polar orthorhombic (Pca21) ZrO2 with La on 6.25% of the cation sites and compensating vacancies on 1.56% of the O sites, clamped to the polar phase's (111) plane at -1% biaxial strain, in its own lowest orientation, one quasi-random Zr30La2O63 cell by DFT (r2SCAN) (remark: not checked against measurements) → short lattice constant of the pseudocubic cell 5.082 angstrom, intermediate axis length of the pseudocubic unit cell 5.136 angstrom, length of the longest pseudocubic cell edge 5.291 angstrom